First-principles data

Formula  Symmetry  Case  experiment  Functional  Remark  Result
NbNiAl₂  I4̄m2, tetragonal  (100) face, film thickness 7.5 Å  -  PET-OMat-S (machine-learned potential)  -  surface formation energy 1.72 J m⁻²
RhCo₂Ni  Pmm2, orthorhombic  Ru(Co) defect (next to 6 Co, 2 Ni and 4 Rh), x_Ru = 12.5%  -  DFT (PBE)  -  electronic DOS in a window of about ±0.4 eV centered on the Fermi energy 1.221 states/eV per atom; DOS spin polarization near E_F -29.33 %; M_tot per cell 18.25 Bohr magnetons; highest spin moment of any atom 1.886 Bohr magnetons
SrSnF₄  R3̄m, rhombohedral  O(F) defect (next to 3 Sn and 1 Sr), 1 out of 16  -  PBEsol+D3(BJ)  -  M_tot per cell 1 Bohr magnetons; highest spin moment of any atom 0.229 Bohr magnetons
NiO₈Cl₂  R3̄, rhombohedral  two-dimensional structure, 1L  -  LDA+U  -  ionization potential (IP) 8.70 eV
Ru  Fm-3m  Co substituting for Ru, 1 in 27  -  DFT (PBE)  -  electronic DOS in a window of about ±0.4 eV centered on the Fermi energy 1.102 states/eV per atom; DOS spin polarization near E_F -2.17 %
HfZrNbGeO₈  P222, orthorhombic  -  -  DFT (PBE)  -  formation enthalpy -2.76 eV per atom
Na₃LiCu₄O₄  Imm2, orthorhombic  -  -  PBEsol+U  doubtful: it includes the strain energy of another functional's geometry  ΔE_mix vs. I4/mmm LiCuO and I4/mmm NaCuO 32.71 meV atom⁻¹
PdNi  R-3m  -  -  PET-OMat-S (machine-learned potential)  -  V/N 13.3 A^3/atom
GaInO3  R-3  (0001) surface, 18.8 Å film  bulk GaInO3 (β-Ga2O3 type, C2/m): band gap = 3.3 eV (approximate)  PBE0@PBE  -  computed direct band gap 4.005 eV
Ti4C3N  R-3m  -  -  DFT (PBEsol)  doubtful: it includes the strain energy of another functional's geometry  formation enthalpy -1.19 eV per atom
CdInAlO₄  R3m, rhombohedral  (112̄0) face, film thickness 8.4 Å  -  HSE06 hybrid DFT  -  ionization potential (IP) 6.83 eV
Ti  Fm-3m  (111) surface, 9.5 Å film  Ti (phase not stated): mean surface energy = 1.69 J/m² (at melting point)  DFT-LDA  doubtful: it includes the strain energy of another functional's geometry  surface formation energy 2.03 J m⁻²